Compound  Space group  Method  Result
Cs3Ag2Br  No. 123  LDA  Hill-averaged shear modulus G_H 8.59 GPa; Hill Young's modulus E_H 21.81 GPa; second-order elastic constant C11 22.86 GPa; second-order elastic constant C12 11.85 GPa; second-order elastic constant C13 12.26 GPa; second-order elastic constant C33 23.35 GPa
TiAuAg2  No. 139  PET-OMat-S (machine-learned potential)  Hill-averaged shear modulus G_H 38.49 GPa; Hill Young's modulus E_H 104.3 GPa; second-order elastic constant C11 151.7 GPa; second-order elastic constant C12 115.7 GPa; second-order elastic constant C13 100.9 GPa; second-order elastic constant C33 143.8 GPa
MgCd2SSe2  No. 36  PET-OMat-S+D3(BJ) (machine-learned potential)  Hill-averaged shear modulus G_H 14.75 GPa; Hill Young's modulus E_H 40.49 GPa; ν_VRH 0.372; longitudinal acoustic velocity (polycrystalline average) 3.969 km s⁻¹; polycrystalline shear wave velocity 1.791 km s⁻¹; Θ_D (elastic) 201.9 K
CGe7  No. 156  PET-MAD-S 1.6 (machine-learned potential)  Hill-averaged shear modulus G_H 47.72 GPa; Hill Young's modulus E_H 118.7 GPa; second-order elastic constant C11 140.0 GPa; second-order elastic constant C12 48.59 GPa; second-order elastic constant C13 34.85 GPa; second-order elastic constant C33 179.2 GPa